First-principles data

## the reaction CH3C(C)CH2* → CH3C(C)CH* + H* on Al-terminated γ-TiAl(110)
rev-vdW-DF2 results
carbon-hydrogen distance in the activated complex (bond being broken): 1.44 Å
TS imaginary mode frequency with a frozen slab (absolute value): 747 cm-1
net Bader charge of the adsorbate at the transition state: -3.01 e
ZPE difference between transition state and initial state: -0.16 eV

## (2×1) Si(100) with H on every dimer atom, one each, etch step (*Si)Si(OH)3 + H2O(g) → *SiH + Si(OH)4(g) (H2O breaking the last Si-Si back bond; once the site has reacted with 2 H2O), 1.18 nm² slab cell
RPBE//r2SCAN+rVV10 results
remark: r2SCAN+rVV10 missed its lab check on barriers; a higher saddle may lie on the way
activation barrier relative to the adsorbed state: 1.43 eV
relative energy of the transition state, with the separated reactants as zero: 1.27 eV
transition-state energy relative to the adsorbed products: 2.55 eV

## SiC in #186, γ-line for a rigid shift of 1/3[-1100] on the (0001) plane, 4H, glide-set plane
r2SCAN results
remark: not checked against measurements
γ_us (normal relaxation only): 3120 mJ/m²
u_max/u_slip on the γ-line, with relaxation only perpendicular to the slip plane: 0.5
maximum restoring stress, relaxation along the plane normal only: 55.80 GPa
generalized stacking fault energy (GSFE) at the end of the slip path, relaxed only normal to the fault plane: 17.1 mJ/m²

## clean monoclinic HfO2(001) slab, C atom (bonded to O and 2 C, and to O of the surface) of intact adsorbed acetylacetone (enol), θ = 0.95 nm⁻²
HSE06 ΔSCF on r2SCAN+rVV10 geometries results
remark: its lab check passed, but had no case like this; the surface is metastable, as it has a lower form; at best metastable, as a reacted form is lower; a bond of the surface opens
C 1s XPS binding energy referred to the vacuum level of the surface before adsorption and calibrated to a single measured peak: 293.74 eV

## decomposition of RuCl4(g) into Ru(s) and 2 Cl2(g)
r2SCAN+rVV10//rev-vdW-DF2 results
remark: this method missed its lab check, putting depositions too far uphill
ΔE_el for the reaction: 1.99 eV
free energy of reaction, ΔG_r, at 200 °C and a partial pressure of 1 bar for each gas: 1.47 eV
free energy of reaction, ΔG_r, at 300 °C and a partial pressure of 1 bar for each gas: 1.37 eV
free energy of reaction, ΔG_r, at 400 °C and a partial pressure of 1 bar for each gas: 1.27 eV

## interstitial B at the coincidence interface of tetragonal MoSi2(110) with β-Si3N4(0001), one impurity atom per 0.53 nm², near-coincidence match of 3:1 surface cells, in-plane rotation 29.9°, misfit accommodated by straining Si3N4 3.1% and 2.8%
r2SCAN results
remark: not checked against measurements; an idealized interface, with no sites tried inside the Si3N4; the fracture surfaces are metastable; may not be fully relaxed
ΔE_FS of an interstitial solute, bulk MoSi2 site to MoSi2 fracture surface (negative if bound): -1.66 eV

## Mo_5/TiN(111)-Ti (clean surface, Ti-terminated), non-reacted adsorption configuration
PBEsol results
remark: the same calculation in r2SCAN+rVV10 missed its lab check; includes a change of the slab's own moment; the slab's magnetism may be an artefact
energy of the heaped or upright form less the flat-lying form: 1.27 eV

## vacant O site near the interface of (001)-oriented monoclinic HfO2 on amorphous SiO2, 5.9 Å into the monoclinic HfO2 from interface 1, total charge 0, reaction: among the atoms of the O vacancy + H2, a step that breaks Hf-H, Hf-H and Hf-H and forms Hf-H and Hf-H
HSE06 + transition-state theory with a kT/h prefactor results
remark: one path at one site in one model; a more direct path may be much lower; not checked against measurements
lg(k_f/s⁻¹), ZPE-corrected, at 125 °C: 10.5
lg(k_f/s⁻¹), ZPE-corrected, at 400 °C: 11.7

## amorphous InGaZnO4 cooled from the melt at 3 K/ps, O atom (of a hydroxyl; neighbours Ga at 2.04 Å (which has 5 O), Zn at 2.16 Å (5 O), In at 2.18 Å (6 O); H at 1.001 Å; 1.0 Å from the defect) at interstitial H (charge +1; as a hydroxyl; nearest metals Zn at 2.3 Å, Ga at 2.4 Å, Zn at 2.4 Å, In at 2.6 Å and Zn at 2.7 Å)
r2SCAN ΔSCF results
remark: a learned potential made the glass; without the cell's charged background, about 0.2 eV higher per unit of positive charge
O 1s BE shift vs. mean O BE of the defect-free film: 0.85 eV

## bare NiSi(010), in the setting Pnma, whose b is the shortest axis, surface Si atom (bonded to 4 Ni and Si, and to N of the adsorbate; 0.2 Å above the adsorbate-free surface's top heavy atom) beside intact adsorbed SiMe3(NMe2), coverage 0.89 per nm²
PBEsol ΔSCF on r2SCAN+rVV10 geometries results
remark: its lab check passed, but had no case like this; the thin slab distorts; the surface is metastable, as it has a lower form
Fermi-referenced Si 2p3/2 XPS binding energy calibrated to a single measured peak: 100.06 eV
Si 2p3/2 CLS relative to the substrate component: 0.29 eV

## wurtzite polymorph of Zn0.67Mg0.33O with Se substituting for 2.08 of every 100 anions, cell and ions relaxed to zero stress, one Zn32Mg16O47Se SQS cell, single ferroelectric domain
r2SCAN+rVV10 results
clamped-ion contribution to the piezoelectric constant e33: -0.48 C/m²
internal-strain contribution to the piezoelectric constant e33: 1.96 C/m²
clamped-ion elastic stiffness constant c33: 289 GPa

## adsorbate-free Mo(110), reaction BH3 → BH2* + H* (dissociative adsorption), in-plane supercell area 1.12 nm²
r2SCAN+rVV10 results
TS bond length of the B–H bond that is cleaved: 1.79 Å
lower bound on the imaginary vibrational wavenumber of the transition state: 662 cm-1

## crystalline NiCl2 in R-3m, etch reaction NiCl2(s) + en(g) → NiCl2(en)(g) (en = ethylenediamine)
ωB97M-V//r2SCAN+rVV10 results
remark: only r2SCAN+rVV10 has a lab check's verdict
overall reaction energy per removed atom: 0.28 eV

## Rh in #225, constant hydrostatic P = −2 GPa, tension ∥ [100], other σ_ij relaxed, σ and ε referenced to the state under P alone
RPBE results
remark: past the first instability in r2SCAN
tensile stress (true) at 12.5% extension: 25.6 GPa
tensile stress (true) at 15% extension: 27.3 GPa
tensile stress (true) at 17.5% extension: 28.2 GPa
tensile stress (true) at 20% extension: 29.0 GPa
tensile stress (true) at 22.5% extension: 29.7 GPa
tensile stress (true) at 25% extension: 30.2 GPa

## Ge, (O_i–H_i) defect complex, +1 charge state, lattice parameters fixed at experimental values
r2SCAN results
remark: such values missed their lab check; one k-point can split like atoms by about 0.3 eV
initial-state Ge 2p core-level binding-energy shift relative to the perfect crystal, averaged over 2 atoms 2.1 Å from the defect center: 0.62 eV
initial-state Ge 2p core-level binding-energy shift relative to the perfect crystal, averaged over 2 atoms 2.8 Å from the defect center: 0.17 eV
initial-state Ge 2p core-level binding-energy shift relative to the perfect crystal, averaged over 2 atoms 3.2 Å from the defect center: 0.33 eV
initial-state Ge 2p core-level binding-energy shift relative to the perfect crystal, averaged over 2 atoms 3.4 Å from the defect center: 0.14 eV
initial-state Ge 2p core-level binding-energy shift relative to the perfect crystal, averaged over 4 atoms 3.8 Å from the defect center: 0.27 eV
initial-state Ge 2p core-level binding-energy shift relative to the perfect crystal, averaged over 2 atoms 3.9 Å from the defect center: 0.22 eV

## NH_ads → H_ads + N_ads on TaSi2(10-12), Si-terminated
optB88-vdW//rev-vdW-DF2 results
remark: the same calculation in rev-vdW-DF2 missed its lab check; the surface itself rearranges
reaction barrier measured from the adsorbed reactant: 1.51 eV

## Mo(CH3C(CH2)(CH3)N)((CH3)3CN)(N(CH3)2)2 adsorbed on Si-terminated tetragonal MoSi2(112)
rev-vdW-DF2 results
sum of net atomic Bader charges over the adsorbate: -1.20 e
adsorption-induced work function change at a coverage of one adsorbate per 1.65 nm²: -1.45 eV
wavenumber of the stiffest harmonic adsorbate mode: 3043 cm-1

## hexagonal GeO2, Ta_i center
G0W0@r2SCAN + r2SCAN relaxation energies results
remark: a lower state may be missing; spin-orbit coupling matters here, and is left out; less sure for a partly filled d or f shell; an unsure finite-size correction; a charge may not be stable; the host's gap may be too narrow; the guest may have taken a host atom's site; not converged with the cell's size; not checked against measurements
(5+/4+) charge transition level above the VBM: 1.59 eV
(4+/3+) charge transition level above the VBM: 1.26 eV

## Ir in #225, free-standing (100) nanofilm (thickness 0.77 nm), 4 atomic layers thick, top surface covered by an ordered chlorine overlayer at 6.7 atoms nm⁻², T = 300 K, current ∥ [001]
PBEsol + non-self-consistent spin-orbit coupling on rescaled r2SCAN geometries results
remark: not checked against measurements
conductance per unit width in the ballistic limit (Fermi energy shifted by -0.2 eV): 13.3 G₀/nm
conductance per unit width in the ballistic limit (Fermi energy shifted by -0.1 eV): 13.5 G₀/nm
conductance per unit width in the ballistic limit (Fermi energy shifted by +0.1 eV): 13.1 G₀/nm
conductance per unit width in the ballistic limit (Fermi energy shifted by +0.2 eV): 11.6 G₀/nm

## Mg on Hf's site in a stack of monoclinic HfO2(010) between Mo(110) electrodes with 5.6 more O per nm², 3.2 Å from the electrode's outer plane at interface 1, in the monoclinic HfO2, at a site bonded to 7 O, 9.4×10¹³ per cm²
PBEsol results
remark: one site in one model
Bader electron transfer from the defect to the electrode: -0.64
net atomic charge of Mg from Bader analysis: 1.75 e

## Ce-doped monoclinic ZrO2 (P21/c) with 6.25% of cation sites substituted, Zr30Ce2O64 SQS supercell, one configuration, matched to the polar phase's (001) plane at -2% biaxial strain, own lowest-energy orientation
r2SCAN+rVV10 results
remark: not checked against measurements
total energy relative to the ferroelectric orthorhombic (Pca2_1) film: -10.8 meV per formula unit

## an isolated pair of neutral O and Sr atoms, lowest electronic state found, classical scattering by the repulsive part of the potential, Sr striking O at rest, by laboratory energy
scalar-relativistic r2SCAN results
remark: not checked against measurements
nuclear stopping cross-section S_n(E) at E = 648 eV: 442 eV Å²
nuclear stopping cross-section S_n(E) at E = 1943 eV: 811 eV Å²
nuclear stopping cross-section S_n(E) at E = 6477 eV: 1300 eV Å²
nuclear stopping cross-section S_n(E) at E = 19430 eV: 1730 eV Å²

## bulk ZnF2 in P42/mnm, etch reaction ZnF2(s) + 2 pyridine(g) → ZnF2(py)2(g) (py = pyridine)
r2SCAN+rVV10 results
overall reaction energy per removed atom: 0.66 eV

## hcp Ti, cell and coordinates from the r²SCAN meta-GGA
r2SCAN + Boltzmann transport with a constant relaxation time results
remark: this method missed its lab check on Hall coefficients for a constant mean free path; the lattice has imaginary phonons at 295 K in one or more functionals
weak-field ordinary Hall coefficient at 295 K with the magnetic field along the a axis: -1.35 ×10⁻¹⁰ m³/C
ordinary Hall resistivity per unit field ρ_H/B at 295 K for weak B along c (negative for electron-like conduction): 1.05 ×10⁻¹⁰ m³/C
low-field ordinary Hall constant at 295 K, averaged over field directions (positive if hole-like): -0.549 ×10⁻¹⁰ m³/C